{"formula": "cubic Y₄Ir₇Pb₆", "sg": "Im3̄m", "case": "-0.5% uniaxial strain along [001]", "xc": "PBEsol", "density of electronic states g(E) within roughly 0.4 eV on either side of the Fermi level [states/eV per atom]": 0.408, "total energy per atom referenced to zero strain [meV atom⁻¹]": 0.305, "σ_uniaxial (tensile > 0) [GPa]": -0.986}
{"formula": "tetragonal Lu₂MnIr₄As₃", "sg": "P4̄m2", "xc": "vdW-DF", "remark": "not the ground state", "density of electronic states g(E) within roughly 0.2 eV on either side of the Fermi level [states/eV per atom]": 0.503, "spin polarisation in the vicinity of the Fermi level [%]": -0.99, "maximum local spin moment [μ_B]": 2.167}
{"formula": "trigonal Li₃CeSb₂", "sg": "P3̄m1", "case": "+1.2% shear strain between [11-20] and [1-100]", "xc": "B1WC", "maximum local spin moment [μ_B]": 0.986}
{"formula": "orthorhombic SnGe₂O₄", "sg": "Pmc2₁", "xc": "PBEsol", "formation energy [eV atom⁻¹]": -1.49}
{"formula": "orthorhombic CoNiB₂", "sg": "Pmc2₁", "xc": "r2SCAN", "remark": "doubtful: it includes the strain energy of another functional's geometry", "formation energy [eV atom⁻¹]": -0.26}
{"formula": "tetragonal FePdMn₂N", "sg": "P4/mmm", "xc": "r2SCAN", "density of electronic states g(E) within roughly 0.2 eV on either side of the Fermi level [states/eV per atom]": 0.241, "spin polarisation in the vicinity of the Fermi level [%]": -34.29, "maximum local spin moment [μ_B]": 3.237}
{"formula": "cubic Rb₂LiAlH₆", "sg": "Fm3̄m", "xc": "r2SCAN", "V/N [Å3/atom]": 13.1}
{"formula": "ScGeBiTe₄", "case": "nanosheet, +0.5% biaxial strain in its plane", "xc": "LDA", "remark": "doubtful", "CBM depth below vacuum [eV]": 5.12}
{"formula": "beta-digallium triselenide", "sg": "Cc", "case": "-1% uniaxial strain along [001]", "xc": "PBEsol", "electron effective mass [m_0]": 0.13}
{"formula": "tetragonal CaZrPb₂O₆", "sg": "P4mm", "xc": "r2SCAN", "V/N [Å3/atom]": 14.9}
{"formula": "monoclinic Cr₃W₆Mo₂", "sg": "C2/m", "xc": "r2SCAN", "a [angstrom]": 27.75, "b-axis lattice constant [angstrom]": 4.355, "cell parameter along the c axis [angstrom]": 2.695, "density ρ [g/cc]": 14.82, "average nearest-neighbor distance [angstrom]": 2.647, "β (conventional cell) [degrees]": 93.78}
{"formula": "cubic krypton (Kr)", "sg": "Im3̄m", "xc": "evGW@r²SCAN", "computed direct band gap [eV]": 12.61, "experiment": "Kr (solid, Fm-3m): band gap 11.6 eV (single crystal)"}